First-principles data

amorphous HfO₂ with 6.7 × 10¹⁴ F atoms/cm², reaction Ru(tmm)(CO)3 → Ru(tmm)(CO)2* + CO (Ru(tmm)(CO)3 = tricarbonyl(trimethylenemethane)ruthenium) at a full inhibitor layer of butanethiol (bound by BuSH + F* → C4H9S* + HF; 4.2 per nm²), less one molecule per cell,, A = 1.19 nm², P = 10 Pa; transition-state theory on r²SCAN+rVV10 (remark: not checked against measurements; one patch of a glass that a learned potential made; the slab has a lower form; with estimated vibrations); log10 of the site-normalized net reaction rate in s⁻¹ at 150 °C, with competing channels neglected -15.4; log10 of the site-normalized net reaction rate in s⁻¹ at 250 °C, with competing channels neglected -12.6; log10 of the site-normalized net reaction rate in s⁻¹ at 350 °C, with competing channels neglected -10.7
methylated amorphous SiO₂ with 2.8 Si-CH₃/nm² and 1.4 OH/nm² (model of SiOCH), reaction OH* + Si(OH)(OtBu)3 → C12H27O4Si* + H2O (Si(OH)(OtBu)3 = tris(tert-butoxy)(hydroxy)silane) at a full inhibitor layer of (dimethylamino)trimethylsilane (bound by SiMe3(NMe2) + H* → SiC3H9* + C2H7N; 0.7 per nm²), A = 1.45 nm², P = 10 Pa; transition-state theory on r²SCAN+rVV10 (remark: not checked against measurements; one patch of a glass that a learned potential made; the slab may have a lower form; with estimated vibrations); log10 of the site-normalized net reaction rate in s⁻¹ at 150 °C, with competing channels neglected -14.2; log10 of the site-normalized net reaction rate in s⁻¹ at 250 °C, with competing channels neglected -12.2; log10 of the site-normalized net reaction rate in s⁻¹ at 350 °C, with competing channels neglected -10.8